DFT results

| Compound | Space group | Theory | Average electron effective mass [m_e] |
|---|---|---|---|
| triclinic C19H17NO2 | P-1 | r²SCAN+rVV10 | 5.90 |
| tetragonal Ti3PtSr4O12 | P4/m | DFT (r2SCAN) | 0.42 |
| K6HBr5 | C2/m | r²SCAN+rVV10 | 1.10 |
| AmNbO4 | P2/c | DFT (r2SCAN) | 8.80 |
| anhydrite (CaSO4) | - | DFT (r2SCAN) | 0.53 |
| GdIrI6 | C2 | r²SCAN+rVV10 | 1.90 |
| monoclinic InPb2Br5 | P21/c | r²SCAN+rVV10 | 0.72 |
| triclinic Ta2InBiO8 | P-1 | DFT (r2SCAN) | 2.20 |
| monoclinic Mn3KCs2F12 | C2/c | r²SCAN+U | 16.00 |
| triclinic C15H9ClO2 | P-1 | r²SCAN+rVV10 | 5.00 |
| trigonal CrCuS2 | P3m1 | DFT (r2SCAN) | 2.20 |
| rocksalt LiBr | Fm-3m | DFT (r2SCAN) | 0.37 |